## CH2CCH(CH2)O* + O* → CH2CH(O)CCH* + OH* step on the (100) surface of Rh
harmonic transition-state theory on optB88-vdW//rev-vdW-DF2 results
remark: the same calculation in rev-vdW-DF2 missed its lab check on barriers; a lower path, on which other bonds change too, may exist
log10 k_fwd (s⁻¹ per site, unit coverages) at 200 °C: 1.8
log10 k_fwd (s⁻¹ per site, unit coverages) at 300 °C: 3.7
log10 k_fwd (s⁻¹ per site, unit coverages) at 400 °C: 5.0
log10 of the reverse rate constant in s⁻¹ at 300 °C, per site at unit coverages: 0.4

## reaction CoCp(CO)2* → CoCp(CO)* + CO* on Co/Si-terminated CoSi(100) precovered with 20.5 Co per nm², A = 1.56 nm²
harmonic transition-state theory on optB88-vdW//rev-vdW-DF2 results
remark: the same calculation in rev-vdW-DF2 missed its lab check on clean surfaces' barriers; a pose with a barely broken bond is lower; an adsorbate's ring lies on the surface, and has nearly left its metal; an adsorbed state may be short-lived; it may split as it lands; no saddle was found on the path; may be too fast, as any rise to the separated fragments isn't counted
200 °C forward rate constant, log10(k/s⁻¹): 12.6
300 °C forward rate constant, log10(k/s⁻¹): 12.7
400 °C forward rate constant, log10(k/s⁻¹): 12.8

## reaction Ti(N(CH3)2)4* → Ti(N(CH3)2)3* + N(CH3)2* on Si/Ti-terminated C54-TiSi2(131) (axes a < b < c)
harmonic transition-state theory on RPBE//rev-vdW-DF2 results
remark: no saddle, as the path falls straight to the products; the reactant is unbound in this method, so this means little
200 °C forward rate constant, log10(k/s⁻¹): 13.0
300 °C forward rate constant, log10(k/s⁻¹): 13.1
400 °C forward rate constant, log10(k/s⁻¹): 13.1

## the reaction Si3H8* → SiH3SiH2SiH2* + H* on Si-terminated CoSi2(111) precovered with 2.7 Me-amd per nm², 1.49 nm² cell, Me-amd: N,N'-dimethylacetamidinate
harmonic transition-state theory on r2SCAN+rVV10//rev-vdW-DF2 results
remark: the same calculation in rev-vdW-DF2 missed its lab check on clean surfaces' barriers; the layer has a lower arrangement that the search missed
200 °C forward rate constant, log10(k/s⁻¹): 5.2
300 °C forward rate constant, log10(k/s⁻¹): 6.3
400 °C forward rate constant, log10(k/s⁻¹): 7.1
log10 of the reactive sticking probability at 300 °C, assuming no blocking by the layer: -6.3